Calculated properties

Compound & System & Method & Remark & Result \\
\hline
amorphous SiOCN with 11 at.% H (Si40O40N18C10H14 model) & reaction Si-C + HBr → Si-Br + H-C of one molecule with one Si-C bond, at one 2.03 Å bond picked for a low transition state, with the attacked Si bonded to 1 O, 1 N and 2 C, and the leaving C to 4 Si at angles of 99°, 115° and 116° to the bond, with the molecule beside it, before it reacts & r²SCAN+rVV10 & the glass is a bond-switching model & Bader charge on the attacked Si atom 2.93 e; q_Bader(leaving C) -2.69 e; atoms-in-molecules (AIM) net charge of the molecule's bromine -0.24 e; transferred-H Bader charge 0.24 e \\
amorphous organosilicate dielectric (SiCOH) averaging 0.33 methyl groups per silicon atom (simulated as Si30C10O55H30) & reaction Si-O + H2S → Si-SH + H-O of one molecule with one Si-O bond, at one 1.62 Å bond picked for a low transition state, with the attacked Si bonded to 4 O, and the leaving O to 2 Si at an angle of 122° to the bond, in the product & r²SCAN+rVV10 & the glass is a bond-switching model & Bader charge on the attacked Si atom 3.11 e; q_Bader(leaving O) -1.45 e; atoms-in-molecules (AIM) net charge of the molecule's sulfur -0.64 e; transferred-H Bader charge 0.64 e \\
amorphous MgSiO3 & reaction Si-O + H2 → Si-H + H-O of one molecule with one Si-O bond, at one 1.68 Å bond picked as typical, with the attacked Si bonded to 4 O, and the leaving O to 2 Si and 1 Mg at angles of 90° and 154° to the bond, in the product & r²SCAN+rVV10 & a learned potential made the glass; other bonds change too & Bader charge on the attacked Si atom 3.10 e; q_Bader(leaving O) -1.51 e; q_Bader(attacking H of the molecule) -0.67 e; transferred-H Bader charge 0.66 e \\
amorphous-phase Si4O5N2 & reaction Si-O + HCl → Si-Cl + H-O of one molecule with one Si-O bond, at one 1.63 Å bond picked for a low transition state, with the attacked Si bonded to 3 O and 1 N, and the leaving O to 2 Si at an angle of 131° to the bond, before the molecule comes & r²SCAN+rVV10 & a learned potential made the glass & Bader charge on the attacked Si atom 3.22 e; q_Bader(leaving O) -1.63 e \\
amorphous SiO2 of ordinary density, built by bond switching & reaction Si-O + HCl → Si-Cl + H-O of one molecule with one Si-O bond, at one 1.62 Å bond picked as typical, with the attacked Si bonded to 4 O, and the leaving O to 2 Si at an angle of 127° to the bond, with the molecule beside it, before it reacts & r²SCAN+rVV10 & the glass is a bond-switching model & Bader charge on the attacked Si atom 3.26 e; q_Bader(leaving O) -1.63 e; atoms-in-molecules (AIM) net charge of the molecule's chlorine -0.39 e; transferred-H Bader charge 0.37 e \\
a-SiC:H (42 at.% H, Si40C44H60) & reaction Si-H + H2S → Si-SH + H2 of one molecule with one Si-H bond, at one 1.51 Å bond picked as typical, with the attacked Si bonded to 1 H and 3 C, and the leaving H to 1 Si, in the product & r²SCAN+rVV10 & the glass is a bond-switching model & Bader charge on the attacked Si atom 2.75 e; atoms-in-molecules (AIM) net charge of the molecule's sulfur -0.66 e \\
silicon oxycarbide (amorphous, 9 at% C, 0 at% H, model formula Si42C10O64) & reaction Si-C + CH3OH → Si-OCH3 + H-C of one molecule with one Si-C bond, at one 2.05 Å bond picked for a low transition state, with the attacked Si bonded to 2 O and 2 C, and the leaving C to 4 Si at angles of 100°, 101° and 113° to the bond, before the molecule comes & r²SCAN+rVV10 & the glass is a bond-switching model & Bader charge on the attacked Si atom 2.95 e; q_Bader(leaving C) -2.66 e \\
amorphous-phase Zn2SiO4 & reaction Si-O + NH3 → Si-NH2 + H-O of one molecule with one Si-O bond, at one 1.63 Å bond picked for a low transition state, with the attacked Si bonded to 4 O, and the leaving O to 1 Si and 2 Zn at angles of 112° and 141° to the bond, before the molecule comes & r²SCAN+rVV10 & a learned potential made the glass & Bader charge on the attacked Si atom 3.22 e; q_Bader(leaving O) -1.49 e \\
a-SiOₓ (x = 1.75, Si40O70 model) & reaction Si-Si + HCl → Si-Cl + H-Si of one molecule with one Si-Si bond, at one 2.3 Å bond picked for a low product, with the attacked Si bonded to 3 O and 1 Si, and the leaving Si to 3 O and 1 Si at angles of 110°, 110° and 111° to the bond, with the molecule beside it, before it reacts & r²SCAN+rVV10 & the glass is a bond-switching model & Bader charge on the attacked Si atom 2.67 e; q_Bader(leaving Si) 2.24 e; atoms-in-molecules (AIM) net charge of the molecule's chlorine -0.33 e; transferred-H Bader charge 0.33 e \\